Simulation summary

(2×1)-reconstructed Si(100) carrying one Cl on every dimer atom, etch step (*Si)2(*SiCl)SiCl + H(g) → (*Si)2SiHCl + *SiCl• (H• breaking the Si-Si dimer bond), 1.18 nm² cell; RPBE//r2SCAN+rVV10 (remark: not checked against measurements); binding energy of the reactant on the surface before reaction (negative if bound) 0.09 eV; ΔE from the separated reactants to the product -0.97 eV
amorphous SiO2 surface bearing 4.1 OH per square nanometer, etch step (*O)3SiCl + HF(g) → (*O)2SiClF + *OH (HF breaking the Si-O back bond), at the Si that starts bonded to O at 1.61, O at 1.63, O at 1.64 and Cl at 2.01 Å, whose 1.64 Å bond breaks, 1.45 nm² cell; r2SCAN+rVV10 (remark: not checked against measurements; one patch of a glass that a learned potential made; one site of one small amorphous model; the surface is metastable, as it has a lower form); initial-state adsorption energy Ead (negative for binding) -0.68 eV; reaction energy ΔEr (product relative to isolated reactants) -1.29 eV; reaction energy ΔE at the best site identified (product minus isolated reactants) -1.67 eV